{"formula": "K6InAs3", "sg": "P21/m", "xc": "r²SCAN+D3(BJ)-ATM", "remark": "doubtful: it includes the strain energy of another functional's geometry", "energy of formation [eV per atom]": -0.57}
{"formula": "Zn₄SnGeSi₂N₈", "sg": "No. 1", "xc": "WC", "energy of formation [eV per atom]": -0.65}
{"formula": "Al₄TeSSe₂", "sg": "No. 156", "xc": "r²SCAN+D4", "energy of formation [eV per atom]": -0.74}
{"formula": "Mo₃S₄SeTe", "sg": "No. 8", "xc": "r²SCAN+D3(BJ)", "energy of formation [eV per atom]": -0.88}
{"formula": "rhombohedral MoB₂", "xc": "LDA", "remark": "doubtful: it includes the strain energy of another functional's geometry", "energy of formation [eV per atom]": -0.49, "observed": "MoB2 (hexagonal, P6/mmm): formation enthalpy -96.2 kJ/mol (298 K)"}
{"formula": "CuGaO₂", "sg": "No. 160", "xc": "LDA", "remark": "doubtful: it includes the strain energy of another functional's geometry", "energy of formation [eV per atom]": -1.29}
{"formula": "Y₂Sc₃InN₆", "sg": "No. 12", "xc": "vdW-DF-C09", "remark": "doubtful: it includes the strain energy of another functional's geometry", "energy of formation [eV per atom]": -1.92}
{"formula": "Cs₃KNa₄Se₄", "sg": "No. 215", "xc": "RPBE", "remark": "doubtful: it includes the strain energy of another functional's geometry", "energy of formation [eV per atom]": -0.89}
{"formula": "TaNb₃N₄", "sg": "No. 25", "xc": "revTPSS", "remark": "doubtful: it includes the strain energy of another functional's geometry", "energy of formation [eV per atom]": -1.24}
{"formula": "Sn₂GeCSi₈", "sg": "No. 8", "xc": "LAK", "remark": "doubtful: it includes the strain energy of another functional's geometry", "energy of formation [eV per atom]": 0.40}
{"formula": "WSTe", "sg": "No. 160", "case": "nanosheet, 1 monolayer", "xc": "PET-MAD-S 1.6 (machine-learned potential)", "remark": "doubtful: it includes the strain energy of another functional's geometry", "energy of formation [eV per atom]": -0.42}
{"formula": "Sn₄Se₅S₃", "sg": "No. 1", "xc": "r2SCAN", "energy of formation [eV per atom]": -0.41}